Computed values

Formula  Symmetry  Case  Functional  Result
layered hexagonal AlN  P63/mmc  point defect Vac_Al[0], calculated in a cell of 48 atoms  PBE  average nearest-neighbor outward relaxation at the defect site 0.130 Å; maximum atomic displacement in the host lattice 0.187 Å
TiMoN  P31m  point defect Vac_N[0] (site 1 of 2), 27-atom host supercell, chemical potentials taken from the elemental phases  PBE  ΔEf 2.93 eV